Calculated properties

amorphous Ga-Zn oxide (Ga:Zn = 1:2), Zn atom (with a share of the trapped electrons; neighbours O at 1.94 and 1.97 Å; nearest metal Zn at 2.37 Å; 2.89 Å from the defect) at interstitial H (charge -1; as a hydroxyl; nearest metals Ga at 2.4 Å, Zn at 2.4 Å, Zn at 2.5 Å, Zn at 2.6 Å and Zn at 2.7 Å) | LAK on r²SCAN geometries (remark: such values missed their lab check; a learned potential made the glass; metals trap two of the electrons, and in HSE06 such forms are almost never as stable as charge +1) | C_Q(⁶⁷Zn) 43.8 MHz | quadrupolar asymmetry parameter ηQ 0.46
an extra In atom in amorphous Zr2Al2O7, charge 0, mean over cells' lowest sites | DFT-r2SCAN (remark: this method missed its lab check; a learned potential made the glass; charge or spin leaves the guest in some cells) | separation of the indium atom from its closest neighbor 2.21 Å